DFT results

1. Br in place of one Si atom in the top plane of the Si-terminated hexagonal MoSi2(10-11) surface, Br relaxes off the site: RPBE on rescaled rev-vdW-DF2 geometries (remark: the same calculation in rev-vdW-DF2 missed its lab check on pure metals) substitution energy (Br taken from gaseous HBr minus ½ H2, Si returned to solid Si) -0.12 eV, segregation energy (from the like site 4.5 Å deep, negative if this site is favored) -4.98 eV